Calculated properties

1. orthorhombic GeSiO₄ in C222₁: LDA formation energy -2.4 eV atom⁻¹